amorphous InGaZnO4 of low density (4.75 g/cm³), O atom (bonded to 2 Ga and 1 Zn; 3.71 Å from the defect) at interstitial H (charge +1; as a hydroxyl; nearest metals Ga at 2.4 Å, In at 2.7 Å, Ga at 3.3 Å, Zn at 3.5 Å and Ga at 3.7 Å)
functional: DFT (r2SCAN)
remark: such values missed their lab check; a learned potential made the glass
¹⁷O quadrupolar coupling constant C_Q: 5.26 MHz
electric-field-gradient (EFG) asymmetry η: 0.21

amorphous mixed oxide of indium, gallium and zinc in the atomic proportions 4:1:1, O atom (bonded to 1 In, 1 Ga and 2 Zn; 3.36 Å from the defect) at an O vacancy (charge +2; the missing O was bonded to 3 In and 1 Zn; nearest metals In at 2.4 Å, In at 2.4 Å, In at 2.5 Å, Zn at 2.5 Å and Zn at 3.2 Å)
functional: LAK on r²SCAN geometries
remark: such values missed their lab check; a learned potential made the glass
¹⁷O quadrupolar coupling constant C_Q: 2.01 MHz

amorphous mixed oxide of indium, gallium and zinc in the atomic proportions 1:2:1, O atom (bonded to 2 Ga and 1 Zn; 3.95 Å from the defect) at interstitial H (charge -1; as a hydroxyl; nearest metals Ga at 2.4 Å, Zn at 2.5 Å, Zn at 2.5 Å, In at 2.6 Å and Ga at 2.8 Å)
functional: LAK on r²SCAN geometries
remark: such values missed their lab check; a learned potential made the glass; metals trap two of the electrons, and in HSE06 such forms are almost never as stable as charge +1
¹⁷O quadrupolar coupling constant C_Q: 5.08 MHz

amorphous mixed oxide of indium, gallium and zinc in the atomic proportions 3:1:2, O atom (bonded to 1 In, 1 Ga and 1 Zn at 1.83 to 2.25 Å), pristine, quenched model 6
functional: LAK on r²SCAN geometries
remark: such values missed their lab check; a learned potential made the glass
¹⁷O quadrupolar coupling constant C_Q: 4.92 MHz

amorphous mixed oxide of indium, gallium and zinc in the atomic proportions 2:1:1, O atom (bonded to 2 In, 1 Ga and 1 Zn; 2.71 Å from the defect) at an O vacancy holding one H (charge +1; as H on metal; the missing O was bonded to 1 In, 1 Ga and 1 Zn; nearest metals Ga at 1.7 Å, Zn at 2.1 Å, In at 2.1 Å, In at 3.6 Å and In at 3.8 Å)
functional: HSE06 on r²SCAN geometries
remark: such values missed their lab check; a learned potential made the glass
¹⁷O quadrupolar coupling constant C_Q: -1.80 MHz

amorphous mixed oxide of indium, gallium and zinc in the atomic proportions 4:2:3, O atom (of a hydroxyl; neighbours In at 2.08 Å (which has 5 O), In at 2.10 Å (6 O); H at 1.013 Å; 1.01 Å from the defect) at interstitial H (charge -1; as a hydroxyl; nearest metals In at 2.6 Å, In at 2.7 Å, In at 2.8 Å, In at 2.8 Å and Zn at 3.1 Å)
functional: HSE06 on r²SCAN geometries
remark: such values missed their lab check; a learned potential made the glass; it may ionize in a larger cell; metals trap two of the electrons, and in HSE06 such forms are almost never as stable as charge +1; includes a lasting rearrangement of the glass
¹⁷O quadrupolar coupling constant C_Q: 5.98 MHz
electric-field-gradient (EFG) asymmetry η: 0.37

non-crystalline Ga$_{2}$O$_{3}$, O atom (bonded to 3 Ga; 3.47 Å from the defect) at an O vacancy (charge +2; the missing O was bonded to 3 Ga; nearest metals Ga at 2.2 Å, Ga at 2.4 Å, Ga at 2.7 Å, Ga at 3.4 Å and Ga at 3.5 Å)
functional: LAK on r²SCAN geometries
remark: such values missed their lab check; a learned potential made the glass
¹⁷O quadrupolar coupling constant C_Q: 5.79 MHz

amorphous In-Zn oxide (In:Zn = 1:3), O atom (bonded to 1 In and 3 Zn; 2.92 Å from the defect) at an O vacancy holding two H (charge 0; as two H on metals; the missing O was bonded to 3 In and 1 Zn; nearest metals In at 2.1 Å, Zn at 2.1 Å, In at 2.2 Å, In at 2.6 Å and Zn at 2.9 Å)
functional: HSE06 on r²SCAN geometries
remark: such values missed their lab check; a learned potential made the glass
¹⁷O quadrupolar coupling constant C_Q: 2.58 MHz

a-In-Zn-O (cation ratio In:Zn = 1:2), O atom (of a hydroxyl; neighbours Zn at 2.03 Å (which has 4 O), In at 2.20 Å (6 O); H at 0.985 Å; 0.99 Å from the defect) at interstitial H (charge -1; as a hydroxyl; nearest metals Zn at 2.4 Å, In at 2.4 Å, In at 2.8 Å, Zn at 3.0 Å and In at 3.0 Å)
functional: DFT (r2SCAN)
remark: such values missed their lab check; a learned potential made the glass; it may ionize in a larger cell; metals trap two of the electrons, and in HSE06 such forms are almost never as stable as charge +1; the sign means little, as η is near 1
¹⁷O quadrupolar coupling constant C_Q: 5.83 MHz
electric-field-gradient (EFG) asymmetry η: 0.93

amorphous mixed oxide of indium, gallium and zinc in the atomic proportions 1:1:2, O atom (bonded to 2 In and 2 Zn; to 1 In and 2 Zn without the defect; 3.56 Å from the defect) at an O vacancy holding one H (charge -1; as H on metal; the missing O was bonded to 1 In, 1 Ga and 2 Zn; nearest metals Zn at 2.0 Å, Ga at 2.0 Å, In at 2.1 Å, Zn at 2.3 Å and Zn at 3.4 Å)
functional: HSE06 on r²SCAN geometries
remark: such values missed their lab check; a learned potential made the glass; it may ionize in a larger cell; metals trap two of the electrons, and in HSE06 such forms are almost never as stable as charge +1
¹⁷O quadrupolar coupling constant C_Q: 2.41 MHz

a-Ga-Zn-O (cation ratio Ga:Zn = 1:5), O atom (bonded to 1 Ga and 2 Zn; 2.49 Å from the defect) at an O vacancy holding one H (charge -1; as H on metal; the missing O was bonded to 1 Ga and 3 Zn; nearest metals Zn at 1.4 Å, Zn at 1.9 Å, Zn at 2.0 Å, Ga at 2.3 Å and Zn at 3.3 Å)
functional: HSE06 on r²SCAN geometries
remark: such values missed their lab check; a learned potential made the glass; it may ionize in a larger cell; metals trap two of the electrons, and in HSE06 such forms are almost never as stable as charge +1
¹⁷O quadrupolar coupling constant C_Q: 3.52 MHz